| Crystal | Symmetry | System | Functional | Remark | Result |
|---|---|---|---|---|---|
| TiSi2 | Cmcm | cobalt incorporated on the silicon sublattice, the lowest of the inequivalent sites, rich limits set by the pure elements or spontaneous vacancies, ignoring other compounds | optB86b-vdW on r²SCAN geometries | not checked against measurements | defect formation energy of dissolved Co, Ti-rich chemical potentials, bulk Co reference -1.04 eV; defect formation energy of dissolved Co, Si-rich chemical potentials, bulk Co reference -0.19 eV |
| Ta4N5 | I4/m | iron incorporated on the nitrogen sublattice, the lowest of the inequivalent sites | PBEsol on r²SCAN geometries | not checked against measurements | E_sol(Fe) vs. bulk Fe and N2 3.37 eV |
| single interstitial Cr atom in a-Si3N4 | - | charge +1, Fermi level at mid-gap, mean over cells' lowest sites | r²SCAN+rVV10 on r²SCAN geometries | not checked against measurements; a learned potential made the glass; the guest binds to a flaw of the glass in some cells; the glass settled further in some cells | incorporation energy with respect to bulk Cr 0.92 eV; dissolution energy with respect to a free Cr atom -2.83 eV |
| RuTi | Pm-3m | tantalum incorporated on the titanium sublattice | RPBE on r²SCAN geometries | not checked against measurements | dissolution energy of Ta with elemental bulk Ta and Ti as reference states 0.56 eV |